First-principles data

HSE06 ΔSCF on r2SCAN+rVV10 geometries gives a C atom (in CH3; bonded to 3 H, and to Al of the surface) of reacted GaMe3 (split into C2H6Ga (on O) and CH3 (on Al)) on pristine am-Al$_2$O$_3$ surface (coverage 0.90 × 10¹⁴ cm⁻²) (remark: not checked against measurements; one small patch, and a learned potential made the glass; other products may be lower) a core-level C 1s binding-energy shift (relative to C bonded to 3 H and Ga in gaseous GaMe3) of -0.75 eV.
r2SCAN ΔSCF on r2SCAN+rVV10 geometries gives an O atom (bonded to C) of intact adsorbed CO on AlN(0001), with three F for every four top Al atoms (coverage 1.00 per nm²) (remark: its lab check passed, but had no case like this; the slab has an unscreened polarization field; the slab's own field lowers the top's lines by roughly 0.55 eV against the substrate's; a bond of the surface opens; less sure, as electrons probably drifted into a level that the hole pulls down) a core-level O 1s binding energy (from the vacuum level of the adsorbate-free surface, calibrated to one measured line) of 541.62 eV.
transition-state theory on RPBE with PBEsol's prefactor predicts that an isolated In adatom at the B-type step (triangular microfacet) on Pt(111) (remark: the same calculation in r2SCAN+rVV10 missed its lab check on barriers; the program warned about an electronic state; only a scale, as the barrier is under 3 kT) has a rate per path of hopping on the terrace (100 °C) of 9.6e+10 s⁻¹, a rate per path of hopping on the terrace (250 °C) of 2.1e+11 s⁻¹ and a rate per path of hopping on the terrace (400 °C) of 3.2e+11 s⁻¹.
PBEsol on HSE06 geometries gives Pt on Ti's site in tetragonal SrTiO3 in I4/mcm (charge +1, spin 1/2, about C1 symmetry, nucleus: Ti with 6 O at 1.84 to 2.07 Å, 3.98 Å from the atom with the most spin) (remark: hardly checked against measurements for such a metal; some of the distortion may be the host's own) an isotropic ⁴⁷Ti hyperfine coupling a of 0.56 MHz and an axial ⁴⁷Ti hyperfine coupling b (A∥ = a + 2b) of 0.02 MHz.
PBEsol ΔSCF on r2SCAN geometries predicts that a vacancy of Mo next to interstitial H in 2H-MoS2 in P63/mmc (2H polytype, at the measured lattice, charge -3, atom: Mo with 6 S at 2.35 to 2.41 Å, 3.2 Å from the defect) (remark: such values missed their lab check, which had only other elements; an unsure alignment) has a core-level Mo 3d binding-energy shift (relative to the perfect crystal) of -1.39 eV.
rev-vdW-DF2 predicts that the band of the bend of SH bonded to Mo (one mode per cell) at the reacting site after the step O-MoCl4* + H2S → O-MoCl3(SH)* + HCl (earlier: MoCl5 binds at O-H and loses Cl as HCl) on α-cristobalite SiO2(101) with 4.9 single silanols per nm² (1.6 nm² cell) (remark: such values missed their lab check in r2SCAN+rVV10; the product may have lower forms) has a harmonic wavenumber of 701 cm-1.
PBEsol on r2SCAN geometries gives a Pt substitutional on Nb (PtNb) in Nb-Al compound NbAl$_3$ in I4/mmm (rich limits from the elemental reference phases or the onset of spontaneous vacancy formation, neglecting secondary compound phases) (remark: not checked against measurements) a solution energy (Nb-rich, Pt from bulk Pt) of 0.33 eV and a solution energy (Al-rich, Pt from bulk Pt) of -1.36 eV.
DFT-HSE06 predicts that Cr at an interstitial site complexed with substitutional Zn (Cr$_{\mathrm{i}}$–Zn$_{\mathrm{Si}}$) in c-Si (charge 0, spin 2, about Cs symmetry, nucleus: Zn with 4 Si at 2.28 to 2.53 Å and 1 Cr at 2.45 Å, part of the defect, 2.45 Å from the atom with the most spin) (remark: the isotropic part lacks core polarization) has a principal ⁶⁷Zn hyperfine value (smallest in size) of -0.49 MHz, a principal ⁶⁷Zn hyperfine value (middle in size) of -0.70 MHz and a principal ⁶⁷Zn hyperfine value (largest in size) of -5.12 MHz.
PBEsol on rescaled r2SCAN geometries gives decohesion at a (111) layer of gallium atoms substituting for silicon in CoSi$_2$ (cobalt silicide) in Fm$\bar{3}$m (fluorite lattice, Ga sheet at 2.05 per nm² = 1 per 4 2D primitive cells, neutral cell, interplanar spacing at the cut 1.53 Å, Si termination on both cleaved faces) (remark: not checked against measurements) a change in the relaxed work of separation per Ga atom (its segregation energy from the crystal to the new surface, negative if it embrittles) of -0.39 eV, a relative change in the relaxed work of separation (from the pure crystal's) of -3.7 % and a relaxed work of separation (both faces together) of 3.29 J/m².
DFT-HSE06 gives a N substitutional on O (NO) in bixbyite In$_2$O$_3$ (spin magnetic moments of 2 and 1 μB in charge states +3 and +2, respectively) (remark: from an extrapolated curve; such barriers missed their lab check, and real ones can be far lower) a classical capture barrier from the configuration-coordinate curves (electron capture at charge +3) of 0.00 eV and a Marcus capture barrier (electron capture at charge +3) of 0.00 eV.
LAK on r2SCAN geometries gives a Zn atom (bonded to 4 O; 2.65 Å from the defect) at an O vacancy holding two H (charge +2; as one H on metal and a hydroxyl; the missing O was bonded to 4 Zn; nearest metals Zn at 1.8 Å, Zn at 1.9 Å, Zn at 2.1 Å, Zn at 2.4 Å and Zn at 3.4 Å) in amorphous ternary oxide containing gallium and zinc in a mole ratio of 1 to 2 (remark: such values missed their lab check; a learned potential made the glass) a quadrupole coupling C_Q of ⁶⁷Zn of -22.9 MHz.
r2SCAN molecular dynamics gives the O PKA in InGaZnO$_4$ (indium gallium zinc oxide) (layered, Ga/Zn-ordered structure, axes b < a < c, bonded to 2 Ga and 2 Zn, 182-atom cell at 0 K, kicked about 3° off [-100], 58° from pointing at a bonded neighbour, on a line that passes 0.5 Å from the Ga atom 3.9 Å ahead) (remark: may be off, as a trajectory didn't conserve energy well) a greatest kinetic energy of any other atom (after a recoil of 22.6 eV) of 4.2 eV and a greatest kinetic energy of any other atom (after a recoil of 24.8 eV) of 5.1 eV.